Simulation summary

Calculations on Pca2_1 HfO2:(Al,Y) with 3.12% Al and 3.12% Y on the cation sublattice and 1.56% charge-compensating V_O on the O sublattice (fully relaxed, single Hf30AlYO63 SQS) with DFT-PBEsol (remark: not checked against measurements) yield a BH of 204 GPa and a G_VRH of 102 GPa.
Calculations on cation–anion codoped Pca2₁ Hf0.5Zr0.5O2 (La on 3.12% of cation sites, H on 1.56% of anion sites) (fully relaxed, single Zr16Hf15LaO63H SQS) with DFT (LDA) (remark: not checked against measurements) yield a BH of 225 GPa and a G_VRH of 110 GPa.
With DFT (LDA), we obtain for Ca-doped, O-deficient Pca2_1 HfO2 with Ca on 3.12% of cation sites and O vacancies on 1.56% (charge-compensating) plus 3.12% (uncompensated) of the O sites (fully relaxed, single Hf31CaO61 SQS) (remark: not checked against measurements) a BH of 223 GPa and a G_VRH of 107 GPa.
With r2SCAN+rVV10, we obtain for monoclinic (P21/c) Hf0.5Zr0.5O2 with Se on 1.56% of the anion sites (stress-free, one quasi-random Hf16Zr16O63Se cell) (remark: not checked against measurements) a BH of 180 GPa and a G_VRH of 99 GPa.
With r2SCAN+rVV10, we obtain for tetragonal (P42/nmc) Hf0.5Zr0.5O2 co-doped with La on 12.5% and Ti on 6.25% of the cation sites, with compensating vacancies on 3.12% of the O sites (fully relaxed, single Hf13Zr13La4Ti2O62 SQS) (remark: not checked against measurements; the tetragonal cell is distorted, and is tetragonal only on average) a BH of 194 GPa and a G_VRH of 76 GPa.
With r2SCAN+rVV10, we obtain for polar orthorhombic (Pca21) Hf0.25Zr0.75O2 with Ti on 3.12% of the cation sites (stress-free, one quasi-random Zr24Hf7TiO64 cell) (remark: not checked against measurements) a BH of 204 GPa and a G_VRH of 110 GPa.
Calculations on polar orthorhombic (Pca21) HfO2 with Eu on 18.8% of the cation sites and compensating vacancies on 4.69% of the O sites (stress-free, one quasi-random Hf26Eu6O61 cell) with r2SCAN+rVV10 (remark: not checked against measurements; the polar phase is strongly distorted; a more distorted form of the stress-free polar phase is lower) yield a BH of 199 GPa and a G_VRH of 82 GPa.
With DFT (LDA), we obtain for polar o-Hf0.75Zr0.25O2 with 3.12% of the cations replaced by Si (fully relaxed, single Hf23Zr8SiO64 SQS) (remark: not checked against measurements) a BH of 221 GPa and a G_VRH of 109 GPa.
With DFT (LDA), we obtain for polar o-Hf0.75Zr0.25O2 with 6.25% of the cations replaced by Ti (fully relaxed, single Hf23Zr7Ti2O64 SQS) (remark: not checked against measurements) a BH of 228 GPa and a G_VRH of 116 GPa.
With r2SCAN+rVV10, we obtain for monoclinic (P21/c) Hf0.5Zr0.5O2 with Y on 3.12% of the cation sites and P on 3.12% of the cation sites (stress-free, one quasi-random Hf15Zr15YPO64 cell) (remark: not checked against measurements) a BH of 180 GPa and a G_VRH of 89 GPa.
With DFT-r2SCAN, we obtain for cation–anion codoped Pca2₁ HfO2 (La on 3.12% of cation sites, H on 1.56% of anion sites) (fully relaxed, single Hf31LaO63H SQS) (remark: not checked against measurements) a BH of 214 GPa and a G_VRH of 113 GPa.
With DFT-r2SCAN, we obtain for Pca2_1 Hf0.5Zr0.5O2:(Al,Ti) with 6.25% Al and 3.12% Ti on the cation sublattice and 1.56% charge-compensating V_O on the O sublattice (fully relaxed, single Zr15Hf14Al2TiO63 SQS) (remark: not checked against measurements; uncertain, as one strain is very soft) a BH of 186 GPa and a G_VRH of 84 GPa.